DFT results

Within an optimally tuned hybrid (PBE-based, with a spin-orbit correction), KRhSe2 [R-3m] is found to have a calculated difference between the minimum direct gap and the fundamental gap with the optimally tuned hybrid functional of 0.14 eV.
delafossite CuScO₂ [R-3m] (temperature: 300, grain: 20, mass of: Sc, mass: 27.0) was studied in Boltzmann equation in r2SCAN+U, with Sc's mass set to 27, where its directionally averaged κ_L (300 K, 20 nm grains, r²SCAN+U phonon BTE, one element's mass modified) equals 10.48 W m-1 K-1.
Li₂CuVS₄ [I-42m] was studied in r2SCAN meta-GGA, where its phononic thermal conductivity κ_ph parallel to the crystallographic a axis at 300 K from the BTE at the r2SCAN level equals 5.60 W m-1 K-1, its BTE-calculated b-direction phonon thermal conductivity κ_ph at 300 K in r2SCAN equals 5.60 W m-1 K-1, its lattice contribution to the c-axis thermal conductivity at 300 K from Boltzmann transport theory at the r2SCAN level equals 3.33 W m-1 K-1, its thermal-conductivity-weighted median phonon mean free path at 300 K from r2SCAN BTE calculations equals 58.5 nm, its isotopically pure average lattice thermal conductivity at 300 K (r2SCAN, BTE) equals 4.88 W m-1 K-1 and its Γ_4ph/Γ_total of heat-carrying phonons at 300 K (r2SCAN, BTE) equals 18.9 %.
KAl₃SnP₄ [P6₃mc] was studied in r2SCAN+rVV10, where its shear modulus of elasticity equals 38 GPa and its E equals 96 GPa.
Mg₃Bi₂ [I-42d] (temperature: 600, bands: hse06, carriers: holes, doping: 19) was studied in perturbation theory (r2SCAN), where its clamped-ion permittivity ε_∞ used for AMSET transport calculations equals 10.8.
RbPd2P2 [C2/c] was studied in r2SCAN meta-GGA, where its density equals 5.06 g/cm³, its energy above the convex hull of competing phases equals -16 meV/atom, its E_coh per atom equals 3.73 eV/atom and its Fermi-level density of states equals 0.28 per eV per atom.
Within r2SCAN meta-GGA, ScTe₃ [Cmcm] is found to have a magnetic moment per atom of 0.0 μB/atom.
Within r2SCAN meta-GGA, V₇MnFe₁₆Ga₄Al₄ [I4/mmm] is found to have a magnetic moment per atom of 0.1 μB/atom.